Simulation summary

Within r2SCAN+rVV10, BiS6Sb3 in Pmn21, #31 is found to have an elastic shear modulus of 18 GPa and a Young's modulus E of 45 GPa.
BaCl5Gd in C2/c, #15 was studied in r2SCAN+rVV10, where its elastic shear modulus equals 18 GPa and its Young's modulus E equals 49 GPa.
GaO3Y in R-3, #148 was studied in r2SCAN meta-GGA, where its elastic shear modulus equals 59 GPa and its Young's modulus E equals 158 GPa.
As2Ho3S in Immm, #71 was studied in r2SCAN meta-GGA, where its elastic shear modulus equals 63 GPa and its Young's modulus E equals 153 GPa.
InN2Ti3 in P63/mmc, #194 was studied in r2SCAN meta-GGA, where its elastic shear modulus equals 119 GPa and its Young's modulus E equals 293 GPa.
manganese orthogermanate in Fd-3m, #227 was studied in r2SCAN+U, where its elastic shear modulus equals 70 GPa and its Young's modulus E equals 185 GPa.
AgPRbS3 in P-1, #2 was studied in r2SCAN meta-GGA, where its elastic shear modulus equals 6 GPa and its Young's modulus E equals 15 GPa.
Within r2SCAN meta-GGA, 3R-calcium digermanide in R-3m, #166 is found to have an elastic shear modulus of 46 GPa and a Young's modulus E of 108 GPa.
Ti3GeO8 in Cmmm was studied in r2SCAN meta-GGA, where its elastic shear modulus equals 125 GPa and its Young's modulus E equals 320 GPa.
A15 Nb3Al in Pm-3n was studied in r2SCAN meta-GGA, where its elastic shear modulus equals 32 GPa and its Young's modulus E equals 90 GPa.
Within r2SCAN meta-GGA, BiSc2Se in P63/mmc, #194 is found to have an elastic shear modulus of 43 GPa and a Young's modulus E of 107 GPa.
GeIn2Na2Se6 in Cc, #9 was studied in r2SCAN+rVV10, where its elastic shear modulus equals 9 GPa and its Young's modulus E equals 24 GPa.
CuNiZr4 in I422, #97 was studied in r2SCAN meta-GGA, where its elastic shear modulus equals 16 GPa and its Young's modulus E equals 47 GPa.
Within DFT (PBEsol), Ag2PdS in Cmcm, #63 is found to have an elastic shear modulus of 20 GPa and a Young's modulus E of 57 GPa.
Within r2SCAN+rVV10, AgAs3Sn2 in Cc, #9 is found to have an elastic shear modulus of 23 GPa and a Young's modulus E of 60 GPa.
Within r2SCAN meta-GGA, GeSiSn2 in I-42d, #122 is found to have an elastic shear modulus of 39 GPa and a Young's modulus E of 97 GPa.